Q: What does PBEsol give for a (100) slab of SrMgPd (about 8 Å thick, with Ni for the outermost Pd)?
A: The average DOS within approximately ±0.2 eV of the Fermi level is 0.463 states/eV per atom.

Task: estimate the AM05 result for Y3ScIn4 (space group P4/mmm).
Answer: average DOS within approximately ±0.2 eV of the Fermi level 0.566 states/eV per atom

Task: estimate the r²SCAN result for the (10-10) face of Mg3Y3Cu2Ga (space group P-62m) (12.9 Å film).
Answer: average DOS within approximately ±0.2 eV of the Fermi level 0.689 states/eV per atom

Q: What does PBEsol give for the (100) surface of Mg5In (space group Amm2) (9.7 Å film) (remark: doubtful)?
A: The average DOS within approximately ±0.2 eV of the Fermi level is 0.440 states/eV per atom.

Q: What does r²SCAN+SOC give for the (001) face of V11Ru (space group Immm) (6.2 Å film)?
A: The average DOS within approximately ±0.2 eV of the Fermi level is 1.378 states/eV per atom.

Task: estimate the LDA result for Fe4Pt4Ni (space group I4/mmm).
Answer: average DOS within approximately ±0.2 eV of the Fermi level 1.087 states/eV per atom, spin polarization ratio near the Fermi energy -48.65 % and maximum local spin moment 2.806 Bohr magnetons

Task: estimate the HSE06 result for Ge4C (space group C2/m).
Answer: average DOS within approximately ±0.2 eV of the Fermi level 0.032 states/eV per atom

Q: What does r²SCAN give for the (001) surface of Zr2Ti2N3 (space group C2/m) (15.3 Å film)?
A: The average DOS within approximately ±0.2 eV of the Fermi level is 0.541 states/eV per atom.

Q: What does PBEsol give for the (110) face of Sc2ZrPd3 (space group P4/mmm) (4.6 Å film)?
A: The average DOS within approximately ±0.2 eV of the Fermi level is 0.936 states/eV per atom.

Q: What does rev-vdW-DF2 give for the (100) face of Sn3Ge5C2 (space group Imm2) (7.7 Å film)?
A: The average DOS within approximately ±0.2 eV of the Fermi level is 0.296 states/eV per atom.

Task: estimate the PBEsol result for the (110) face of Mn3Au4 (space group I4/mmm) (9.3 Å film) (remark: not the ground state).
Answer: average DOS within approximately ±0.2 eV of the Fermi level 0.562 states/eV per atom, spin polarization ratio near the Fermi energy -37.50 % and maximum local spin moment 4.054 Bohr magnetons

Q: What does PBEsol give for the (0001) face of RuIr2Co2 (space group R-3m) (10.5 Å film)?
A: The average DOS within approximately ±0.2 eV of the Fermi level is 1.547 states/eV per atom, the spin polarization ratio near the Fermi energy is -7.31 % and the maximum local spin moment is 1.254 Bohr magnetons.